Crystal; Space group; Method; Calculated band gap E_g [eV]
RbCuZnTe2; I-4m2; HSE06 hybrid DFT; 1.93
Sc2AlSiSe4; P-3m1; an optimally tuned hybrid with spin-orbit coupling; 1.27
In2AlAs3; Pmn21; HSE06 hybrid DFT; 0.98
MgNiCuSn; F-43m; HSE06 hybrid DFT; 0.00